First-principles data

When the reaction [C4H10O3P]H* + MoOCl4 → [C4H10O3P]MoOCl3* + HCl at a full inhibitor layer of butylphosphonic acid (bound by BuPO3H2 → PC4H10O3* + ½ H2; 5.4 per nm²) on W (110), bare (1.48 nm² periodic slab, gas held at 10 Pa) is calculated with transition-state theory on rev-vdW-DF2//r²SCAN+rVV10 (remark: not checked against measurements; each molecule is taken to wait as the bound ion; from a constrained structure, not a true saddle; its electronic state is in doubt; the adsorbed precursor is ionized, so this holds only at about one per cell; with estimated vibrations), the log10(k/s⁻¹) from the adsorbed state at 400 °C is -13.2. We ran transition-state theory on ωB97M-V//r²SCAN+rVV10 on the reaction O-[C3H9Si]* + ZnEt2 → O-ZnEt* + [C3H9Si]Et (ZnEt2 = diethylzinc) at a full inhibitor layer of (dimethylamino)trimethylsilane (bound by SiMe3(NMe2) + H* → SiC3H9* + C2H7N; 2.8 per nm²), less one molecule per cell, on amorphous SiO2 with 4.1 OH per nm² (1.45 nm² cell, gas at 10 Pa) (remark: not checked against measurements; one patch of a glass that a learned potential made; the slab has a lower form; with estimated vibrations) and found that its log10(k/s⁻¹) from the adsorbed state at 250 °C is -8.8. When the reaction aniline → C6H6N* + H* (by C-H scission) on Cu (111), bare (0.88 nm² periodic slab, gas held at 10 Pa) is calculated with transition-state theory on rev-vdW-DF2//r²SCAN+rVV10 (remark: this method missed its lab check on sticking probabilities; with estimated vibrations), the log10(k/s⁻¹) from the adsorbed state at 250 °C is -0.1. When the reaction MoF6 → MoF6* (between the inhibitors) at a full inhibitor layer of aniline (bound by aniline → C6H6N* + ½ H2; 4.5 per nm²), less one molecule per cell, on clean TiN(100) (1.78 nm² periodic slab, gas held at 10 Pa) is calculated with transition-state theory on optB88-vdW//r²SCAN+rVV10 (remark: not checked against measurements; from a constrained structure, not a true saddle; the adsorbed precursor is ionized, so this holds only at about one per cell; the top may be a constrained point on the way into the layer; with estimated vibrations), the log10(k/s⁻¹) from the adsorbed state at 400 °C is 11.3. When the reaction O-H* + Hf(NEtMe)4 → O-Hf(NEtMe)3* + HNEtMe (Hf(NEtMe)4 = tetrakis(ethylmethylamido)hafnium) on m-ZrO₂(-111) hydroxylated with 4.5 bridging OH nm⁻² (1.33 nm² periodic slab, gas held at 10 Pa) is calculated with transition-state theory on rev-vdW-DF2//r²SCAN+rVV10 (remark: this method missed its lab check on sticking probabilities; includes a rearrangement of the surface; with estimated vibrations), the log10(k/s⁻¹) from the adsorbed state at 250 °C is 11.3. We ran transition-state theory on rev-vdW-DF2//r²SCAN+rVV10 on the reaction Hf(NEtMe)4 → Hf(NEtMe)3* + NEtMe* (Hf(NEtMe)4 = tetrakis(ethylmethylamido)hafnium) at a full inhibitor layer of bis(dimethylamino)dimethylsilane (bound by SiMe2(NMe2)2 → SiC6H17N2* + ½ H2; 1.9 per nm²) on Ru (0001), bare (1.57 nm² periodic slab, gas held at 10 Pa) (remark: not checked against measurements; an unconfirmed saddle; the inhibitors move aside, over an unknown barrier; with estimated vibrations) and found that its log10(k/s⁻¹) from the adsorbed state at 250 °C is -20.8. We ran transition-state theory on optB88-vdW//r²SCAN+rVV10 on the reaction O-[C4H12NSi]* + MoCl5 → O-MoCl4* + [C4H12NSi]Cl at a full inhibitor layer of bis(dimethylamino)dimethylsilane (bound by SiMe2(NMe2)2 + H* → SiC4H12N* + C2H7N; 3.1 per nm²), less one molecule per cell, on amorphous Ta₂O₅ with 4.7 OH/nm² (1.27 nm² periodic slab, gas held at 10 Pa) (remark: not checked against measurements; an unconfirmed saddle; one patch of a glass that a learned potential made; other bonds change too; the adsorbed precursor is ionized, so this holds only at about one per cell; the slab has a lower form; with estimated vibrations) and found that its log10(k/s⁻¹) from the adsorbed state at 400 °C is -0.3. We ran transition-state theory on optB88-vdW//r²SCAN+rVV10 on the reaction [C5H7O2]* + RuCp2 → C5H5* + [C5H7O2]Ru(C5H5) (RuCp2 = bis(cyclopentadienyl)ruthenium) at a full inhibitor layer of acetylacetone (enol) (bound by Hacac + NH2* → C5H7O2* + NH3; 3.4 per nm²), less one molecule per cell, on amorphous Si₃N₄ with 4.3 NH₂ and 4.3 NH per 100 Å² of surface (1.16 nm² periodic slab, gas held at 10 Pa) (remark: not checked against measurements; from a constrained structure, not a true saddle; its edge-sharing tetrahedra may be unusually reactive; one patch of a glass that a learned potential made; the slab has a lower form; with estimated vibrations) and found that its log10(k/s⁻¹) from the adsorbed state at 250 °C is -41.1. When the reaction [C6H5N]H* + Hf(NMe2)4 → [C6H5N]Hf(NMe2)3* + HNMe2 (Hf(NMe2)4 = tetrakis(dimethylamido)hafnium) at a full inhibitor layer of aniline (bound by aniline + OH* → C6H6N* + H2O; 2.7 per nm²), less one molecule per cell, on model native oxide of Mo: a-MoO₃, 4.1 OH nm⁻² (1.46 nm² periodic slab, gas held at 10 Pa) is calculated with transition-state theory on rev-vdW-DF2//r²SCAN+rVV10 (remark: not checked against measurements; a higher saddle may lie on the way; a structure isn't fully relaxed; from a constrained structure, not a true saddle; its electronic state is in doubt; one patch of a glass that a learned potential made; with estimated vibrations), the log10(k/s⁻¹) from the adsorbed state at 250 °C is 2.3. When the reaction [C2H5O]* + Ru(tmm)(CO)3 → [C2H5O]Ru(tmm)(CO)2* + CO (Ru(tmm)(CO)3 = tricarbonyl(trimethylenemethane)ruthenium) at a full inhibitor layer of ethanol (bound by EtOH + OH* → C2H5O* + H2O; 5.6 per nm²), less one molecule per cell, on Cu2O(100) with 5.6 bridging OH per nm² (a model of copper's native oxide) (1.43 nm² cell, gas at 10 Pa) is calculated with transition-state theory on optB88-vdW//r²SCAN+rVV10 (remark: not checked against measurements; a higher saddle may lie on the way; a surface atom is drawn up, over an unknown barrier; an unconfirmed saddle; with estimated vibrations), the log10(k/s⁻¹) from the adsorbed state at 250 °C is -15.9. We ran transition-state theory on rev-vdW-DF2//r²SCAN+rVV10 on the reaction Hf(OtBu)4 → Hf(OtBu)3* + OtBu* (Hf(OtBu)4 = tetrakis(tert-butoxo)hafnium) on bare Pt(111) (1.67 nm² cell, gas at 10 Pa) (remark: this method missed its lab check on sticking probabilities; its electronic state is in doubt; the saddle may be that of another motion; with estimated vibrations) and found that its log10(k/s⁻¹) from the adsorbed state at 250 °C is 6.0. When the reaction ZrCl4 → ZrCl3* + Cl* on amorphous HfO₂ with 6.7 OH/nm² (1.19 nm² periodic slab, gas held at 10 Pa) is calculated with transition-state theory on rev-vdW-DF2//r²SCAN+rVV10 (remark: this method missed its lab check on sticking probabilities; includes a surface proton's move; one patch of a glass that a learned potential made), the log10(k/s⁻¹) from the adsorbed state at 250 °C is 5.0.